Simulation summary

compound	space group	system	functional	remark	surface energy [J/m^2]
Y3ScIr4	P4/mmm	(110) surface, 6.9 Å film	hybrid DFT (HSE06)	doubtful: it includes the strain energy of another functional's geometry	1.69
monoclinic Ti₈C₂N	C2/m	(001) surface, thickness t = 9.0 Å	DFT (r2SCAN)	-	1.97
trigonal BeZn₂SeTe₂	P3m1	(11-20) surface, thickness t = 4.1 Å	hybrid DFT (HSE06)	-	0.22
Rb2CdSnTe4	I-42m	(100) surface, 4.4 Å film	DFT (PBEsol)	-	0.20
ZrSi2O6	C2/c	(001) surface, 7.6 Å film	MACE-MPA-0 (machine-learned potential)	-	1.55
monoclinic Pd₈AgZn₂	C2/m	(100) surface, thickness t = 13.1 Å	DFT-LDA	doubtful: it includes the strain energy of another functional's geometry	2.21
cubic Ni₆Zn₂C	Fm-3m	(111) surface, thickness t = 8.3 Å	DFT (r2SCAN)	-	2.14
tetragonal CaRu₄Ge₆	I-42m	(100) surface, thickness t = 9.7 Å	DFT (PBEsol)	-	1.95
Ru2Al3	I4/mmm	(110) surface, 4.3 Å film	r2SCAN+rVV10	doubtful: it includes the strain energy of another functional's geometry	2.53
monoclinic ZrNbNiSi₂	C2/m	(001) surface, thickness t = 8.2 Å	optB88-vdW	doubtful: it includes the strain energy of another functional's geometry	2.16
rhombohedral CdSnAsSb	R3m	(11-20) surface, thickness t = 4.4 Å	DFT (PBEsol)	-	0.41
Ti2Te3	C2/m	(010) surface, 5.6 Å film	r2SCAN+SOC	doubtful: it includes the strain energy of another functional's geometry	0.69
tetragonal MoIr₂Al	P4/mmm	(110) surface, thickness t = 6.0 Å	WC	doubtful: it includes the strain energy of another functional's geometry	3.02
Pd2Ni	Immm	(110) surface, 10.8 Å film	MEAM (force field)	-	1.40
trigonal TiRhZn	P-3m1	(11-20) surface, thickness t = 6.5 Å	DFT (PBEsol)	-	1.84
tetragonal MgNbZn₂	P4/mmm	(110) surface, thickness t = 4.1 Å	hybrid DFT (HSE06)	doubtful: it includes the strain energy of another functional's geometry	1.30